{"formula": "AgCuSn4", "sg": "P4/mmm", "xc": "DFT-LDA", "remark": "without LO-TO splitting", "highest-frequency Γ mode without LO–TO splitting [cm⁻¹]": 151}
{"formula": "trigonal W2MoGeC4", "sg": "P3m1, trigonal", "case": "(11-20) in-plane biaxial strain of +1%, no out-of-plane cell relaxation", "xc": "GGA-PBEsol", "remark": "without LO-TO splitting", "highest-frequency Γ mode without LO–TO splitting [cm⁻¹]": 711}